Computed values

Formula & Space group & Case & Functional & Remark & Total (electronic + ionic) dielectric constant \\
\hline
trigonal SrGeSeO$_6$ & P312, No. 149 & - & r²SCAN & - & 9.6 \\
AlTaO4 & C2/m & - & r²SCAN & - & 11.1 \\
tetragonal Sr$_2$Ca$_2$SbBiO & I4mm, No. 107 & under uniaxial strain of -1% in the [001] direction & PBEsol & doubtful & 20.8 \\
triclinic Bi$_5$SbWO$_{12}$ & P1, No. 1 & - & r²SCAN & - & 40.6 \\
rhombohedral LaInTe$_2$ & R3m, No. 160 & under uniaxial strain of -2% in the [11$\bar{2}$0] direction & r²SCAN & - & 29.4 \\
tetragonal Ba$_2$ScAuO$_4$ & P4/mmm, No. 123 & in the Ba$_2$ScAgO$_4$ lattice & r2SCAN+D3(BJ)-ATM & - & 18.9 \\
rhombohedral NaBaCaAgBr$_6$ & R3, No. 146 & - & PBEsol & - & 7.6 \\
orthorhombic CdSiAsP & I2$_1$2$_1$2$_1$, No. 24 & - & PBEsol & doubtful & 14.6 \\
monoclinic LaYPd$_2$O$_5$ & Pm, No. 6 & - & r2SCAN+D3(BJ)-ATM & - & 17.3 \\
Na2SiS3 & Cmc21 & on the lattice of Ag2SiS3 & r²SCAN & - & 5.5 \\
tetragonal CdMgSSe & P$\bar{4}$m2, No. 115 & - & r²SCAN & - & 7.9 \\
AlInSSe2 & Cc & - & PBEsol & - & 10.9 \\
BaZrN2 & P4/nmm & at 12 GPa & PBEsol & doubtful & 28.4 \\
wurtz-stannite MgCu$_2$SiS$_4$ & - & (010) biaxial strain, ε = -2.4% & r²SCAN & - & 8.0 \\
monoclinic Ba$_3$SrLi$_3$AgAs$_4$ & Cm, No. 8 & - & PBEsol & doubtful & 27.0 \\
orthorhombic Lu$_3$ScS$_3$O$_4$ & Amm2, No. 38 & - & PBEsol & - & 20.7 \\